{"compound": "O vacancy with added F near the amorphous HfO2/amorphous InGaZnO4 interface", "system": "2.0 Å into the a-InGaZnO4 from interface 2", "method": "DFT-r2SCAN", "remark": "one site in one model; a nearby site is lower; a lower state of another sort isn't counted; a lower structure may be missing; not checked against measurements", "F binding energy relative to interstitial F 5.0 Å into a-InGaZnO4, positive if bound, EF at the VBM of a-InGaZnO4 [eV]": 1.32, "E_bind (> 0 if bound) relative to interstitial F 5.0 Å into amorphous InGaZnO4, EF at mid-gap (a-InGaZnO4) [eV]": 1.32, "Eb (positive if bound) vs. interstitial F 5.0 Å into amorphous InGaZnO4, EF at the conduction band minimum of amorphous InGaZnO4 [eV]": 1.32}